Calculated properties

In2O3–ZnO glass (49.3 mol% In2O3, 50.7 mol% ZnO); r²SCAN+rVV10 (remark: a learned potential made the glass); ε_∞ 4.52; zero-frequency dielectric constant 15.0
amorphous Sn58In24Ga18 oxide; r²SCAN+rVV10 (remark: a learned potential made the glass); ε_∞ 4.22; zero-frequency dielectric constant 14.1
(SnO2)0.64(ZnO)0.25(GeO2)0.11 glass; r²SCAN+rVV10 (remark: a learned potential made the glass); ε_∞ 4.20; zero-frequency dielectric constant 14.4
(In2O3)0.389(SnO2)0.514(GeO2)0.097 glass; r²SCAN+rVV10 (remark: a learned potential made the glass); ε_∞ 4.34; zero-frequency dielectric constant 14.8
B48C37H15 glass (density 2.484 g/cm³); r²SCAN+rVV10 (remark: a learned potential made the glass; the glass is under strong stress); ε_∞ 13.4; zero-frequency dielectric constant 20.2
(HfO2)0.655(Y2O3)0.145(Al2O3)0.067(TiO2)0.133 glass; r²SCAN+rVV10 (remark: a learned potential made the glass); ε_∞ 4.17; zero-frequency dielectric constant 18.4
Al0.53B0.47O1.19N0.21 glass; r²SCAN+rVV10 (remark: a learned potential made the glass); ε_∞ 2.72; zero-frequency dielectric constant 6.46
(SiO2)0.744(La2O3)0.111(ZrO2)0.144 glass; r²SCAN+rVV10 (remark: a learned potential made the glass); ε_∞ 2.85; zero-frequency dielectric constant 9.84